Simulation summary

r2SCAN+rVV10 run on AgVP₂S₆(010) surface (#13), Ag-terminated, with 2 S beneath, from the bulk band edges finished: CBM depth below vacuum = 5.25 eV
r²SCAN run on BaSr2AlO4F (I4/mcm), (100) surface, ending in Sr over 2 O, from the bulk band edges finished: CBM depth below vacuum = -1.02 eV
HSE run on Sr₃Se₂S(101̄2) surface (#164), Sr₃Se₂S-terminated, with Sr₃Se₂S beneath, from the bulk band edges finished: CBM depth below vacuum = 1.92 eV
HSE run on KVO₂(SO₄)·3H₂O(001) surface (#4), OH-terminated, with O beneath, from the bulk band edges finished: CBM depth below vacuum = 3.83 eV
HSE run on ordered Ba₁.₅Ca₀.₅Si(011) surface (#72), Si-terminated, with Ba beneath, from the bulk band edges finished: CBM depth below vacuum = 2.54 eV
HSE run on MgMnGa₂O₆(112̄0) surface (#146), O-terminated, with O and O beneath, from the bulk band edges finished: CBM depth below vacuum = 4.13 eV
r²SCAN run on SrC2O2N2 (R3c), (11-20) surface, ending in O over O and Sr, from the bulk band edges finished: CBM depth below vacuum = 1.14 eV
r²SCAN run on yttrium borate (YBO₃) (#63), (100)-oriented surface, YBO₃-terminated, with O beneath, from the bulk band edges finished: CBM depth below vacuum = 0.59 eV
HSE run on Sr5Sb3F (I4/mcm), (112) surface, ending in Sb over Sr, from the bulk band edges finished: CBM depth below vacuum = 2.44 eV
r²SCAN run on Ge₇Si₂₅(001) surface (#1), Ge₂Si₂-terminated, with 4 Si beneath, from the bulk band edges finished: CBM depth below vacuum = 4.14 eV
r²SCAN run on AgSCN (C2/c), (010) surface, ending in S over C, from the bulk band edges finished: CBM depth below vacuum = 3.39 eV
HSE run on double perovskite barium yttrium tantalate(111) surface (#225), terminated by half a layer of Y, with BaO₃ beneath, from the bulk band edges finished: CBM depth below vacuum = -1.25 eV